DFT results

TaSiCSn (Cm, No. 8) (external pressure of 0.5 GPa) was studied in PBEsol, where its average DOS within approximately ±0.4 eV of the Fermi level equals 0.360 states/eV per atom. BaCuCrF7 (C2) was studied in r2SCAN, where its net magnetic moment μ equals 0.2 μB/atom.